First-principles data

- bare β-Si3N4 (10-10) surface, C atom (bonded to 3 H and O) of intact adsorbed MeOH, coverage = 0.76/nm2: HSE06 ΔSCF on r2SCAN+rVV10 geometries (remark: its lab check passed, but had no case like this; less sure, as electrons probably drifted into a level that the hole pulls down) C 1s core ionization energy (relative to the vacuum level of the surface with no adsorbate, calibrated using one experimental peak) 294.05 eV
- the aqueous cleavage of the Si-O bond of Si(C6H5)(OH)2-OSiH3 (a cluster model of a low-k film or a silane's monolayer) by HF with H3O⁺, 3 further explicit waters, etchant at 1 mol/L, its parts already together, associative path: LC-ωPBE-D3(BJ)/SMD//B3LYP-D4 (remark: this method missed its lab check; the change with temperature is unreliable) log10 of the Eyring rate constant per bond (s⁻¹) at 80 °C and 1 M preassociated etchant 3.2
- dissociation of adsorbed PtF4 into adsorbed PtF3 and F on Pt(111): rev-vdW-DF2 (remark: this method missed its lab check) activation energy (Ea) relative to the adsorbed reactant state 0.63 eV
- monoclinic HfO2 (space group P21/c), Bi on Hf's site, charge 0, spin 1/2, about C1 symmetry, nucleus: O with 2 Hf at 2.06 to 2.07 Å and 1 Bi at 2.19 Å, 2.19 Å from the atom with the most spin: r2SCAN on HSE06 geometries (remark: this charge is never the stable one; in a test radical the isotropic part was over 25% off the all-electron value) ¹⁷O Fermi contact term -18.7 MHz, anisotropic ¹⁷O hyperfine coupling constant b (A∥ = a + 2b) -13.2 MHz
- sublimation Al2(C17H32N3)2(OMe)2(Me)2(s) → Al2(C17H32N3)2(OMe)2(Me)2(g) (C17H32N3 has SMILES CCN(CC)C(=NC1CCCCC1)[N-]C1CCCCC1), molecular solid, C2/c, 2 f.u. per primitive cell: rev-vdW-DF2 (remark: this method missed its lab check on differences between like compounds; this functional's sublimation energies depend on the pseudopotentials) electronic sublimation energy (no vibrational corrections) 215.6 kJ/mol, ΔH_subl at T = 298 K 215.5 kJ/mol, cohesive energy of the crystal relative to unrelaxed molecules 225.5 kJ/mol, conformational energy change from the in-crystal to the relaxed gas-phase geometry -9.9 kJ/mol
- bare wurtzite ZnO(10-10), ordered monolayer of the carboxylic acid C19H38O2 (R-COOH → RCOO* + H*, R = octadecyl, H* on a surface anion): rev-vdW-DF2 (remark: not checked against measurements; a small difference, which magnifies errors) energy change per molecule added on taking the packing density from 2.98 to 3.98 per nm² (negative if energy is released) -3.0 eV, energy change per molecule added on taking the packing density from 3.98 to 4.47 per nm² (negative if energy is released) -2.6 eV
- step Ru(acac)2(CO)2* → Ru(CH3C(O)CHC(CH2)O)(acac)(CO)2* + H* on an Ru(0001) slab carrying 5.0 preadsorbed CH3 per nm², 1.59 nm² cell, acac: acetylacetonate: harmonic transition-state theory on RPBE//rev-vdW-DF2 (remark: any barrier to entering the layer is left out; may be too fast, as any rise to the separated fragments isn't counted) common logarithm of the reaction probability per surface collision from the gas phase at 300 °C, layer blocking not included -31.1
- hexagonal GeO2, Y_Ge–V_O pair, q = 0, S = 1/2, approximately C1 symmetry: PBEsol on HSE06 geometries (remark: this charge is never the stable one) total germanium spin population 0.49 electrons, total oxygen spin population 0.50 electrons, total yttrium spin population 0.00 electrons
- θ-Al2O3 (space group C2/m), Hf_Al–N_O pair, defect charge -1, electron spin 1/2, Al site with 6 bonds to O averaging 1.93 Å plus O site with 4 bonds to Al averaging 1.93 Å, symmetry close to Cs: PBEsol on HSE06 geometries total aluminum spin population 0.29 electrons, total hafnium spin population 0.32 electrons, total nitrogen spin population 0.00 electrons, total oxygen spin population 0.39 electrons
- bare Mo(110), N atom (in C10H24N3W; bonded to C and W, and to Mo of the surface) of reacted W(NtBu)2(NMe2)2 (split into C10H24N3W (on Mo) and C2H6N (on Mo)), coverage 0.65 per nm²: RPBE ΔSCF on r2SCAN+rVV10 geometries (remark: not checked against measurements; other products may be lower) core-level N 1s binding-energy shift (relative to N bonded to C and W in gaseous W(NtBu)2(NMe2)2, after adding the adsorbate-free surface's work function) -0.20 eV
- a-In-Zn-O (cation ratio In:Zn = 1:5), O atom (neighbours Zn at 1.91 Å (which has 4 O), Zn at 1.98 Å (5 O), Zn at 2.05 Å (5 O), In at 2.21 Å (6 O); 3.62 Å from the defect) at an O vacancy holding two H (charge 0; as two H on metals; the missing O was bonded to 2 In and 2 Zn; nearest metals Zn at 1.9 Å, In at 2.2 Å, In at 2.5 Å, Zn at 2.7 Å and Zn at 3.6 Å): HSE06 on r2SCAN geometries (remark: such values missed their lab check; a learned potential made the glass) NQCC C_Q for ¹⁷O -2.65 MHz, quadrupolar asymmetry parameter ηQ 0.49
- Ag(111) (clean surface), ordered monolayer of the phosphonic acid C11H26NO3P (R-PO(OH)2 → RPO3H* + ½ H2, R = 11-aminoundecyl), coverage 4.63 molecules nm⁻², 1 per surface cell: rev-vdW-DF2 (remark: this kind of calculation missed its lab check) monolayer thickness d between the uppermost atoms of the uncoated substrate and of the molecules, neglecting H 15.0 angstrom
- pre-reactive complex for the silylation reaction Ta(CH3)3Cl2 + Si2H6 → Ta(SiH3)(CH3)2Cl2 + SiH3CH3 in the gas phase, singlet spin state: r2SCAN-D4//ωB97X-D3(BJ) (remark: not checked against measurements) 298 K enthalpy referenced to the isolated reactants -5.3 kJ/mol
- bare In0.5Ga0.5As(110), O atom (bonded to Ru) of intact adsorbed RuO4, coverage 0.69 per nm²: PBEsol ΔSCF on r2SCAN+rVV10 geometries (remark: its lab check passed, but had no case like this; the alloy is an ordered stand-in; a bond of the surface opens; less sure, as electrons probably drifted into a level that the hole pulls down) O 1s core ionization energy (relative to the vacuum level of the surface with no adsorbate, calibrated using one experimental peak) 536.00 eV
- W (space group Im-3m), La diffusion by exchange with a vacancy, on the W sublattice, in a pair with one W vacancy: r2SCAN (remark: this method missed its lab check on differences between solutes; may not be converged with the cell's size) Ea for diffusion, equilibrium cv 4.86 eV, activation energy of diffusion at a fixed vacancy concentration 1.25 eV
- F-decorated V_N near the interface between Al2SiO5 and GaN(0001), 1.5 Å deep in GaN, interface 1, Ga-face (0001) GaN/Al2SiO5: TASK (remark: one site in one model; a metastable level in HSE06; the same calculation in HSE06 missed its lab check) (+2/+1) charge transition level above the VBM of GaN 2.28 eV